TiSi2 (P3212), Cd substituting for Ti, 1 in 9 / r²SCAN / lattice parameter along the a axis 4.750 angstrom / c 6.589 angstrom / average nearest-neighbor distance at the 10-coordinate dopant site 2.827 angstrom / change in cell volume per atom 2.342 %
orthorhombic In2Ga3As2Sb3 (Imm2, No. 44), (100) face, 4.3 Å thin film / GGA-PBEsol / EA 4.13 eV